According to r²SCAN, Rh10GeAs4 (space group R-3m, No. 166) has a principal EFG component Vzz at the Ge site of 0.76 ×10²¹ V/m², an asymmetry parameter η of the Ge EFG tensor of 0.00, a magnitude of CQ(Ge) of 3.59 MHz and a frequency of the uppermost Ge NQR line of 0.598 MHz. At the r²SCAN level, Al3ZnIr2Ca2 (space group Cm, No. 8) shows a principal EFG component Vzz at the Zn site of 6.96 ×10²¹ V/m², an asymmetry parameter η of the Zn EFG tensor of 0.22, a magnitude of CQ(Zn) of 20.5 MHz and a frequency of the uppermost Zn NQR line of 6.10 MHz. At the r²SCAN level, Sn2CuMgP4 (space group I-4, No. 82) shows a principal EFG component Vzz at the Mg site of -0.15 ×10²¹ V/m², an asymmetry parameter η of the Mg EFG tensor of 0.00, a magnitude of CQ(Mg) of 0.721 MHz, a frequency of the uppermost Mg NQR line of 0.216 MHz, a principal EFG component Vzz at the Cu site of 0.70 ×10²¹ V/m² and an asymmetry parameter η of the Cu EFG tensor of 0.00. At the r²SCAN level, TaPd6In (space group P4/mmm) shows a principal EFG component Vzz at the In site of 1.65 ×10²¹ V/m², an asymmetry parameter η of the In EFG tensor of 0.00, a magnitude of CQ(In) of 30.8 MHz and a frequency of the uppermost In NQR line of 5.13 MHz. At the r2SCAN+rVV10 level, C7H4CuNS2 (space group I-4, No. 82) shows a principal EFG component Vzz at the N site of -4.19 ×10²¹ V/m², an asymmetry parameter η of the N EFG tensor of 0.91, a magnitude of CQ(N) of 2.07 MHz, a frequency of the uppermost N NQR line of 2.02 MHz, a principal EFG component Vzz at the Cu site of 9.95 ×10²¹ V/m² and an asymmetry parameter η of the Cu EFG tensor of 0.50. At the r²SCAN level, Cr2K2HAsO10 (space group P3221, No. 154) shows a principal EFG component Vzz at the Cr site of 5.26 ×10²¹ V/m², an asymmetry parameter η of the Cr EFG tensor of 0.32, a magnitude of CQ(Cr) of 19.1 MHz, a frequency of the uppermost Cr NQR line of 9.71 MHz, a principal EFG component Vzz at the H site of 0.60 ×10²¹ V/m² and an asymmetry parameter η of the H EFG tensor of 0.34. At the r²SCAN level, In4Rb2O7 (space group P-31m, No. 162) shows a principal EFG component Vzz at the Rb site of -7.36 ×10²¹ V/m², an asymmetry parameter η of the Rb EFG tensor of 0.00, a magnitude of CQ(Rb) of 23.8 MHz and a frequency of the uppermost Rb NQR line of 11.9 MHz. According to r2SCAN+rVV10, HgSO4·3H2O (space group Cc, No. 9) has a principal EFG component Vzz at the S site of -0.76 ×10²¹ V/m², an asymmetry parameter η of the S EFG tensor of 0.85, a magnitude of CQ(S) of 1.28 MHz and a frequency of the uppermost S NQR line of 0.711 MHz.